yttrium scandium aluminum nitride YSc$_{2}$Al$_{3}$N$_{6}$ (P2/m)
functional: optB88-vdW
calculated electronic band gap: 0.80 eV

YNi$_{2}$In intermetallic (R-3m)
functional: OFR2
remark: doubtful: it includes the strain energy of another functional's geometry
E$_{form}$: -0.38 eV atom⁻¹

Y$_{6}$NiIn$_{2}$ intermetallic (P-62m), neutral Y self-interstitial, relative to the pure elements, supercell of 27 atoms
functional: r²SCAN+SOC
remark: doubtful: it includes the strain energy of another functional's geometry
E$_{f}$: 1.95 eV

LaYRuCu intermetallic (F-43m), (110) facet, slab thickness = 12.2 Å
functional: PBEsol
mean density of states in a window of roughly ±0.2 eV centred on E$_{F}$: 0.629 states/eV per atom

rubidium silver chloride RbAgCl$_{3}$ (C2/c)
functional: SevenNet-l3i5 (machine-learned potential)
remark: doubtful: it relaxed to a cell whose proportions differ from the given one's by over 8%
Debye temperature (elastic): 158.2 K

strontium bismuth telluride Sr$_{4}$BiTe$_{3}$ (Pm-3m)
functional: r²SCAN
unit-cell parameter a: 6.738 Å

iron germanide Fe$_{3}$Ge (Pm-3m)
functional: LDA
net spin moment: 1.60 Bohr magnetons per atom
expt.: saturation moment per atom = 1.65 μB (cubic L1_2 (ε1), 0 K)

rubidium lithium tin chloride RbLiSnCl$_{6}$ (P312), (11-20) facet, slab thickness = 13.0 Å
functional: HSE06
electron affinity χ: 4.53 eV

Ru$_{3}$Ir$_{2}$NiAl$_{2}$ intermetallic, (110) thin film, ~8 Å thick, indexed on the ordered crystal's axes
functional: PBEsol
unit-cell parameter a: 3.861 Å
unit-cell parameter b: 14.06 Å
⟨d$_{NN}$⟩: 2.510 Å
vertical distance between the top and bottom atoms: 6.164 Å

β-gallium(II) selenide (P6$_{3}$/mmc), Au incorporated on the Ga sublattice, on 1 of 16 sublattice sites
functional: rVV10
unit-cell parameter a: 3.884 Å
c lattice constant: 15.84 Å
mean dopant–neighbour distance over the 4 closest atoms: 2.553 Å
relative change in volume per atom: -0.060 %

La$_{3}$Ir$_{7}$Pd$_{2}$ intermetallic (C2/m), Pt incorporated on the Ir sublattice (6-fold site), on 1 of 21 sublattice sites
functional: r²SCAN
mean density of states in a window of roughly ±0.4 eV centred on E$_{F}$: 0.724 states/eV per atom

Hf$_{2}$Ru intermetallic (P4/mmm)
functional: PBEsol
mean density of states in a window of roughly ±0.2 eV centred on E$_{F}$: 0.692 states/eV per atom

V8Ru (I4/mmm)
functional: MACE-MPA-0 (machine-learned potential)
isotropic shear modulus μ (Hill approximation): 64.35 GPa
VRH Young's modulus: 175.4 GPa
elastic stiffness coefficient c$_{11}$: 336.5 GPa
elastic stiffness coefficient c$_{12}$: 155.4 GPa
elastic stiffness coefficient c$_{13}$: 151.5 GPa
elastic stiffness coefficient c$_{33}$: 335.1 GPa

SrCaGe (P4/nmm), In substituting for Ca, 1 in 8
functional: PBEsol
substitutional energy: 0.35 eV

AgSSrTe$_{2}$Y (Cmcm)
functional: HSE06
calculated electronic band gap: 1.62 eV

BiTe2 (C2/m), sheet, 2 layers
functional: HISS
calculated minimum direct band gap: 1.461 eV
directionally averaged hole effective mass (harmonic mean): 0.191 m_0